First-principles data

KSr2Ca3 in P4/mmm by HSE06 → electronic DOS in a window of about ±0.2 eV centered on the Fermi energy 0.939 states/eV per atom
Si5CGe4 in R3m, uniaxial [0001] strain of -1% by PBEsol → electronic DOS in a window of about ±0.2 eV centered on the Fermi energy 0.090 states/eV per atom, E_strain 1.138 meV atom⁻¹, uniaxial stress (+ tensile, − compressive) -1.941 GPa